DFT results

DFT-PBEsol run on BaSr2TeSeS [P1], superlattice with 1/1 periodicity finished: hole mass (harmonic mean over directions) = 0.465 m_e
WC run on Mg4ZnHgAs4 [P3m1], superlattice with 1/1 periodicity (remark: doubtful: the gap is so narrow that the bands may be inverted) finished: hole mass (harmonic mean over directions) = 0.240 m_e